Formula; Symmetry; System; Functional; Remark; Electron work function [eV]; lab value
cubic AgAuPdSn (110) surface; F-43m, #216; 13.8-Å-thick slab; r2SCAN; -; 4.53; -
orthorhombic TiNiAl2 (001) surface; Cmcm, #63; 6.2-Å-thick slab; r2SCAN+rVV10; -; 4.02; -
tetragonal TiPdNiAu (100) surface; I-4m2, #119; 9.6-Å-thick slab; r2SCAN+rVV10; -; 4.57; -
rhombohedral ordered AlAs0.5Sb0.5 (010) surface; R-3m, #166; 7.6-Å-thick slab; PBEsol; -; 4.66; -
orthorhombic Ti6WAl5 (010) surface; Cmmm, #65; 18.5-Å-thick slab; r2SCAN; -; 4.38; -
cubic YScInAl (110) surface; F-43m, #216; 7.5-Å-thick slab; v2-sregTM; -; 3.88; -
Heusler NbNi2Sn (110) surface; -; 13.0-Å-thick slab; r2SCAN+rVV10; -; 4.67; -
tetragonal Pd8In (110) surface; I4/mmm, #139; 5.9-Å-thick slab; PBEsol; -; 5.08; -
tetragonal Sr2MgAu (110) surface; P4/mmm, #123; 16.1-Å-thick slab; HSE06; -; 2.58; -
monoclinic CaAuInGa (100) surface; C2/m, #12; 5.2-Å-thick slab; r2SCAN; -; 3.23; -
Ca3IrAl3Si2; -; (10-10)-oriented slab, thickness ≈ 12 Å, indices referred to the ordered cell; LDA; -; 3.15; -
tetragonal RhSn4 (001) surface; I4_1/acd, #142; 17.4-Å-thick slab; r2SCAN; -; 4.43; -
tetragonal Sc2Zn (100) surface; I4/mmm, #139; 4.9-Å-thick slab; LDA; -; 2.76; -
monoclinic PbSn5Te6 (010) surface; C2/m, #12; 6.7-Å-thick slab; HSE06; doubtful; 4.57; -
hexagonal Ba2Mg6Sn3 (10-10) surface; P-62m, #189; 22.7-Å-thick slab; PBEsol; -; 3.14; -
tetragonal ZrPd2Zn2 (101) surface; P4/mbm, #127; 10.6-Å-thick slab; rev-vdW-DF2; -; 4.21; -
tetragonal NbMo2 (110) surface; I4/mmm, #139; 11.2-Å-thick slab; HISS; -; 4.53; -
Hf3TiIn; Cmcm; (001) surface, 8.7 Å film; HSE06; -; 3.98; -
monoclinic HfPd2Au6 (100) surface; C2/m, #12; 11.7-Å-thick slab; HSE06; -; 4.55; -
cubic wolfram (311) surface; Pm-3n, #223; 4.4-Å-thick slab; r2SCAN+SOC; -; 4.30; W (bcc, Im-3m): work function = 4.5 eV (single crystal, (311) face, probe-hole field emission microscopy)
NbO2; P21/c; (001) surface, 7.6 Å film; r2SCAN; -; 4.79; -
trigonal Ti6Ta2Mo (0001) surface; P-3, #147; 5.6-Å-thick slab; PBEsol; -; 3.40; -
monoclinic Cu3O2F2 (010) surface; P2_1/c, #14; 12.0-Å-thick slab; PBEsol; doubtful; 5.65; -
Si2Te; -; neutral vacancy on the silicon sublattice (next to 4 Si) in a sheet, simulation box of 24 atoms; HSE06; doubtful; 4.78; -
tetragonal BaCuSe2 (100) surface; P4/nmm, #129; 9.1-Å-thick slab; r2SCAN; -; 4.71; -
monoclinic Y6Sb5Se (010) surface; C2/m, #12; 19.2-Å-thick slab; HSE06; -; 3.83; -
tetragonal RuGeSi (001) surface; P4/nmm, #129; 16.1-Å-thick slab; LDA; -; 4.89; -
TaW3Mo8; Immm; (001) surface, 14.2 Å film; HSE06; -; 3.91; -
orthorhombic HfNbTi2O8 (100) surface; Cmmm, #65; 9.9-Å-thick slab; r2SCAN; -; 4.41; -
Ir4CoAl5; P4/mmm; (110) surface, 8.4 Å film; r2SCAN; doubtful; 5.10; -
Ag2TeI6; -; Bi substituting for Te in a sheet, 1 in 4; EV93; -; 5.58; -
Ta6Nb5; C2/m; (100) surface, 17.6 Å film; rev-vdW-DF2; -; 3.74; -